When rhombohedral PdPtH$_6$ (R$\bar{3}$) (+1.6% isotropic strain within the (10$\bar{1}$0) plane) is calculated with r²SCAN+SOC, the density of states within about 0.2 eV of the Fermi energy is 0.127 states/eV per atom, the strain energy E$_s$ is 1.021 meV/atom and the average of the two in-plane principal stresses (tension taken as positive) is 1.247 GPa.
We ran r2SCAN on LaYSbC2 (I4mm) (remark: doubtful) and found that its density of states within about 0.2 eV of the Fermi energy is 0.348 states/eV per atom.
We ran PBEsol on NiAs-type IrSn (P63/mmc) (+1.5% biaxial strain in the (11-20) plane) and found that its density of states within about 0.2 eV of the Fermi energy is 0.383 states/eV per atom, its avg. Fermi velocity v$_F$ is 7.923 10⁵ m/s, its strain energy E$_s$ is 5.186 meV/atom and its average of the two in-plane principal stresses (tension taken as positive) is 2.746 GPa.
We ran r2SCAN on triclinic ordered MoOI$_{0.5}$Br$_{1.5}$ (P1) (remark: doubtful) and found that its density of states within about 0.2 eV of the Fermi energy is 0.316 states/eV per atom and its maximum site-projected spin moment is 0.827 μ_B.
When monoclinic BiIn$_2$SbTe$_6$ (Cm) is calculated with r²SCAN+D3(BJ), the density of states within about 0.2 eV of the Fermi energy is 0.084 states/eV per atom.
We ran HSE06+D3(BJ) on rhombohedral SnSTe (R$\bar{3}$m) and found that its density of states within about 0.2 eV of the Fermi energy is 0.184 states/eV per atom.
When YBaCuFeO5 (P4mm) (+2% uniaxial strain along [001]) is calculated with LDA (remark: not the ground state), the density of states within about 0.2 eV of the Fermi energy is 0.265 states/eV per atom, the spin polarisation in the vicinity of the Fermi level is -25.79 % and the maximum site-projected spin moment is 3.455 μ_B.
We ran r2SCAN on cubic Cu$_3$InC (Pm$\bar{3}$m) and found that its density of states within about 0.2 eV of the Fermi energy is 0.318 states/eV per atom.
When rhombohedral Ca$_2$Pd$_3$Ga (R$\bar{3}$m) is calculated with HSE06, the density of states within about 0.2 eV of the Fermi energy is 0.348 states/eV per atom, the isotropic shear modulus μ (Hill approximation) is 35.34 GPa, the VRH-averaged elastic modulus E is 93.39 GPa, the second-order elastic constant C$_{11}$ is 145.8 GPa, the second-order elastic constant C$_{12}$ is 49.95 GPa and the second-order elastic constant C$_{13}$ is 56.57 GPa.
We ran r2SCAN on hexagonal Sc$_2$AuZnSi$_2$ (P$\bar{6}$m2) (in the unit cell of La$_2$AuZnSi$_2$) and found that its density of states within about 0.2 eV of the Fermi energy is 0.612 states/eV per atom.
When Ag4Al3 (Immm) (+2% biaxial strain in the (001) plane, other dimensions held) is calculated with BEEF-vdW, the density of states within about 0.2 eV of the Fermi energy is 0.297 states/eV per atom, the strain energy E$_s$ is 7.423 meV/atom and the average of the two in-plane principal stresses (tension taken as positive) is 3.298 GPa.
When BaCaCu2P2 (P-3m1) is calculated with AM05, the density of states within about 0.2 eV of the Fermi energy is 0.191 states/eV per atom.
We ran TM on monoclinic Nb$_3$W$_2$Mo (P2/m) and found that its density of states within about 0.2 eV of the Fermi energy is 0.652 states/eV per atom.
When B33 NiTi (Cmcm) (-0.5% isotropic strain within the (001) plane) is calculated with TM, the density of states within about 0.2 eV of the Fermi energy is 0.653 states/eV per atom and the avg. Fermi velocity v$_F$ is 2.167 10⁵ m/s.
We ran r2SCAN on hexagonal WNi$_2$ (P6/mmm) and found that its density of states within about 0.2 eV of the Fermi energy is 0.717 states/eV per atom and its avg. Fermi velocity v$_F$ is 4.601 10⁵ m/s.
We ran optB88-vdW on tetragonal Zr$_2$VZn (P4/mmm) (in the unit cell of Ti$_2$VZn) and found that its density of states within about 0.2 eV of the Fermi energy is 1.005 states/eV per atom and its avg. Fermi velocity v$_F$ is 3.335 10⁵ m/s.
When trigonal ReSeTe (P3m1) is calculated with rVV10, the density of states within about 0.2 eV of the Fermi energy is 0.769 states/eV per atom and the avg. Fermi velocity v$_F$ is 3.545 10⁵ m/s.
We ran LDA on V$_2$CP MAX phase (P6$_3$/mmc) and found that its density of states within about 0.2 eV of the Fermi energy is 0.438 states/eV per atom.
When cubic Ca$_2$PtPd (Fm$\bar{3}$m) is calculated with r2SCAN, the density of states within about 0.2 eV of the Fermi energy is 0.223 states/eV per atom and the avg. Fermi velocity v$_F$ is 5.692 10⁵ m/s.
We ran PBEsol on monoclinic In$_3$AlN$_3$Sb (Cm) and found that its density of states within about 0.2 eV of the Fermi energy is 0.050 states/eV per atom.
We ran PBEsol on trigonal LaAuZnP$_2$ (P3m1) (in the unit cell of LaAuZnAs$_2$) and found that its density of states within about 0.2 eV of the Fermi energy is 0.058 states/eV per atom.
When trigonal MgYIr$_2$Ga$_2$ (P$\bar{3}$m1) is calculated with PBEsol, the density of states within about 0.2 eV of the Fermi energy is 0.298 states/eV per atom.
When NbAl3 (Pm-3m) is calculated with r2SCAN, the density of states within about 0.2 eV of the Fermi energy is 0.501 states/eV per atom and the avg. Fermi velocity v$_F$ is 5.578 10⁵ m/s.
When tetragonal Sr$_2$RhAg (P4/mmm) is calculated with r2SCAN (remark: doubtful), the density of states within about 0.2 eV of the Fermi energy is 0.264 states/eV per atom.
When CsCl-type PdIn (uniaxial [110] strain of +1.6%) is calculated with PBEsol, the density of states within about 0.2 eV of the Fermi energy is 0.349 states/eV per atom, the avg. Fermi velocity v$_F$ is 9.986 10⁵ m/s, the strain energy E$_s$ is 1.032 meV/atom and the uniaxial stress (tension positive) is 1.635 GPa.
We ran LDA on tetragonal Pt$_5$InP (P4/mmm) and found that its density of states within about 0.2 eV of the Fermi energy is 0.191 states/eV per atom.
We ran AM05 on hexagonal MgSn$_5$ (P$\bar{6}$2m) and found that its density of states within about 0.2 eV of the Fermi energy is 0.516 states/eV per atom.
We ran optB86b-vdW on rhombohedral Mg$_2$YN (R$\bar{3}$m) and found that its density of states within about 0.2 eV of the Fermi energy is 0.501 states/eV per atom and its avg. Fermi velocity v$_F$ is 2.839 10⁵ m/s.
When tetragonal VRuIr$_6$ (P4/mmm) is calculated with r2SCAN, the density of states within about 0.2 eV of the Fermi energy is 0.822 states/eV per atom.
When ZrAu (P4/nmm) is calculated with r²SCAN+SOC, the density of states within about 0.2 eV of the Fermi energy is 0.512 states/eV per atom.
When hexagonal TiCuIn (P6$_3$mc) (in the unit cell of HfCuIn) is calculated with LDA, the density of states within about 0.2 eV of the Fermi energy is 0.452 states/eV per atom.
We ran r2SCAN on Ta4WNb (P4/mmm) and found that its density of states within about 0.2 eV of the Fermi energy is 1.106 states/eV per atom, its direction-averaged Drude plasma frequency is 7.269 eV, its in-plane Drude plasma frequency is 7.987 eV, its Drude plasma frequency for light polarized along c is 5.559 eV, its ρ$_{0λ}$ averaged over transport directions is 5.646 10⁻¹⁶ Ω m² and its basal-plane ρλ is 4.599 10⁻¹⁶ Ω m².